Computed values

r²SCAN gives O$_{20}$Sn$_{9}$Ti [C2/m] an incompressibility of 210 GPa.